Simulation summary

According to HSE06 on r2SCAN geometries, an O atom (neighbours In at 2.12 Å (which has 5 O), In at 2.19 Å (4 O), In at 2.33 Å (5 O), Zn at 2.37 Å (4 O); 2.43 Å from the defect) at an O vacancy (charge +2; the missing O was bonded to 3 In; nearest metals In at 2.3 Å, In at 2.5 Å, In at 2.8 Å, In at 3.2 Å and In at 3.2 Å) in amorphous In-Zn oxide (In:Zn = 5:1) (remark: such values missed their lab check; a learned potential made the glass) has a ¹⁷O quadrupole coupling C_Q (eQV_zz/h) of 3.05 MHz and an electric field gradient asymmetry parameter of 0.71.
At the BEEF-vdW on rescaled rev-vdW-DF2 geometries level, inward diffusion of N at the Al-terminated γ-TiAl(110) surface (indices of the four-atom cell, 1.5 N atoms/nm², from its most stable site up to 2.15 Å deep to that 2.15 to 5 Å deep) (remark: not checked against measurements) shows an overall classical barrier height (ZPE excluded) of 2.33 eV.
At the HSE06 on r2SCAN geometries level, a Ga atom (bonded to 4 O; 2.31 Å from the defect) at interstitial H (charge -1; as a hydroxyl; nearest metals Ga at 2.3 Å, In at 2.7 Å, In at 2.8 Å, In at 2.9 Å and In at 3.1 Å) in non-crystalline In-Ga oxide of metal composition In:Ga = 3:1 (remark: such values missed their lab check; a learned potential made the glass; metals trap two of the electrons, and in HSE06 such forms are almost never as stable as charge +1; includes a lasting rearrangement of the glass) shows a nuclear quadrupole coupling constant C_Q of ⁷¹Ga of -21.7 MHz.
At the DFT (PBEsol) level, N substituting for O at the (011) twin boundary in monoclinic HfO2 (charge -1, one solute atom per 1.13 nm²) (remark: not checked against measurements; no finite-size charge correction; the two grains differ in potential) shows an E_seg at the most stable segregation site, relative to a substitutional site in bulk HfO₂ (negative if bound) of -0.53 eV.
At the G0W0@ωB97X-D3(BJ)//ωB97X-D3(BJ) level, gaseous AlMe2(NMe2) (name: (dimethylamido)dimethylaluminium) (remark: not checked against measurements) shows an ionisation energy of occupied level 2, counted from the highest, degenerate levels grouped of 10.1 eV, an ionisation energy of occupied level 3, counted from the highest, degenerate levels grouped of 11.1 eV, an ionisation energy of occupied level 4, counted from the highest, degenerate levels grouped of 12.9 eV, an ionisation energy of occupied level 5, counted from the highest, degenerate levels grouped of 12.9 eV, an ionisation energy of occupied level 6, counted from the highest, degenerate levels grouped of 13.6 eV and an ionisation energy of occupied level 7, counted from the highest, degenerate levels grouped of 13.8 eV.
At the LAK on r2SCAN geometries level, an O atom (bonded to 2 In and 1 Zn; 3.48 Å from the defect) at an O vacancy (charge +2; the missing O was bonded to 2 In, 1 Ga and 1 Zn; nearest metals In at 2.1 Å, Zn at 2.3 Å, Ga at 2.5 Å, In at 2.7 Å and In at 3.4 Å) in amorphous In-Ga-Zn-O (In:Ga:Zn = 4:2:3) (remark: such values missed their lab check; a learned potential made the glass) shows a ¹⁷O quadrupole coupling C_Q (eQV_zz/h) of 4.48 MHz.
According to r2SCAN+rVV10, an isolated slab with 5 metal-atom layers built from bulk antipolar Pbca Hf₀.₅Zr₀.₅O₂ in the (211) orientation (Miller indices referred to a 10.0 × 5.2 × 5.1 Å cell, alternating Hf and Zr planes, 4 O each replaced by 2 F per surface per 90 Å² cell) (remark: not checked against measurements) has a surface stress σ_s parallel to the 7.29 Å side of the cell (+ tensile, − compressive) of 2.80 N/m, a surface stress f_⊥ (perpendicular to the 7.29 Å cell edge, positive for tension) of 1.46 N/m and an unsigned shear surface stress along the cell's 7.29 Å side of 0.96 N/m.
According to r2SCAN meta-GGA, an O atom (bonded to 4 Zn; 3.66 Å from the defect) at interstitial H (charge -1; as H on metal; nearest metals Ga at 1.6 Å, Zn at 2.2 Å, Ga at 2.5 Å, Zn at 2.9 Å and Zn at 3.0 Å) in amorphous Ga-Zn oxide (Ga:Zn = 1:1) (remark: such values missed their lab check; a learned potential made the glass; usually not the lowest form at this charge) has a ¹⁷O quadrupole coupling C_Q (eQV_zz/h) of 2.85 MHz and an electric field gradient asymmetry parameter of 0.69.
At the HSE06 on r2SCAN geometries level, an O atom (bonded to 2 In and 1 Ga; 2.77 Å from the defect) (the higher in coupling of 2 such) at an O vacancy (charge +2; the missing O was bonded to 2 In and 1 Ga; nearest metals Ga at 2.1 Å, In at 2.4 Å, In at 2.4 Å, In at 3.5 Å and Ga at 3.7 Å) in amorphous In-Ga-Zn-O (In:Ga:Zn = 3:2:1) (remark: such values missed their lab check; a learned potential made the glass) shows a ¹⁷O quadrupole coupling C_Q (eQV_zz/h) of 5.64 MHz.
According to r2SCAN ΔSCF on r2SCAN+rVV10 geometries, a surface Ga atom (bonded to 3 N, and to O of the adsorbate; level with the adsorbate-free surface's top heavy atom) beside intact adsorbed HCOOH on clean GaN(101̄0) surface (adsorbed at an areal density of 1.01/nm²) (remark: its lab check passed, but had no case like this; its calibration, in a metal, may not carry over; at best metastable, as a reacted form is lower) has a Ga 2p3/2 core-level binding energy (CLBE, from the surface's pre-adsorption vacuum level, aligned to one measured peak) of 1121.94 eV.
According to DD-PBE0 on HSE06 geometries, B on Si's site next to Si on Hf's site in HfSiO4 (space group I41/amd) (charge 0, spin 1/2, about C1 symmetry) (remark: a lower, rearranged state exists) has a net unpaired spin on all boron atoms combined of 0.00 electrons, a net unpaired spin on all hafnium atoms combined of -0.01 electrons, a net unpaired spin on all oxygen atoms combined of 1.01 electrons and a net unpaired spin on all silicon atoms combined of 0.00 electrons.
According to r2SCAN meta-GGA, the (B_Si + N_O) complex in alpha-quartz silicon dioxide (space group P3₂21, No. 154) (energetically preferred configuration in each charge state) (remark: the supercell may bias an open shell's anisotropy; not checked against measurements) has a biaxial strain coefficient of the formation energy ((001) plane, tensile strain positive) in charge state -1, Fermi energy at the valence-band maximum of 26 meV/%, a minimum ∂E_form/∂ε over orientations, uniaxial tension along [100] with lateral relaxation, charge state -1, Fermi level at E_v of -6 meV/% and a strain coefficient of the formation energy (tension positive) for uniaxial loading along [100] with free lateral relaxation, most positive over orientations, charge -1, Fermi level at E_V of 28 meV/%.
At the RPBE//rev-vdW-DF2 level, the Co(CO)₃(NO)* → Co(CO)₃* + NO* step on Si-terminated CoSi₂(111) already holding 2.7 N(CH₃)₂* per nm² (slab area 1.12 × 10⁻¹⁴ cm² per cell) (remark: the clean surface's value is doubtful; DFT didn't follow the whole path) shows a TS energy shift, covered minus clean surface, gas-referenced of 0.43 eV.
At the r2SCAN meta-GGA level, an O atom (bonded to 1 In, 1 Ga and 1 Zn; 3.83 Å from the defect) at an O vacancy (charge +2; the missing O was bonded to 2 In and 2 Zn; nearest metals Zn at 2.1 Å, In at 2.2 Å, In at 2.6 Å, Zn at 2.8 Å and Zn at 3.1 Å) in amorphous In-Ga-Zn-O (In:Ga:Zn = 5:1:6) (remark: not checked against measurements; a learned potential made the glass; without the cell's charged background, about 0.2 eV higher per unit of positive charge; with the core hole its sign may differ) shows an O 1s BE shift (initial state only) vs. mean O BE of the defect-free film of -0.28 eV and an initial-state O 1s core-level binding energy shift relative to the same atom in the defect-free structure of 0.00 eV.
At the r2SCAN on PBEsol geometries level, W occupying an interstitial site at a ⟨100⟩ dislocation of edge character in cubic W (wolfram) (space group Im3̄m, No. 229) (b = ⟨100⟩, ξ ∥ ⟨011⟩, (011) glide plane, defect repeated periodically every 8.9 Å along the line) (remark: this method missed its lab check; may not be converged with the cell's size) shows an E_b to the dislocation, positive if attractive of 11.52 eV.
According to r2SCAN+rVV10, a freestanding Hf₀.₅Zr₀.₅O₂ membrane with (001) faces and 6 cation layers, derived from the monoclinic P21/c polymorph (layer-ordered Hf/Zr, (2×1) surface cell, no adsorbates, 2 Y on Hf sites with 1 O vacancy per 53 Å² cell, dopants in the middle layers) (remark: not checked against measurements) has an average effective coordination number of Y of 6.8, an average Y bond length of 2.280 angstrom, an average atoms-in-molecules (AIM) charge on yttrium of 2.25 e, a minimum Y–Y separation of 5.07 angstrom, a nearest oxygen vacancy–yttrium distance of 2.03 angstrom and a mean per-bond change in bond vector at large distances from the dopants of 0.11 angstrom.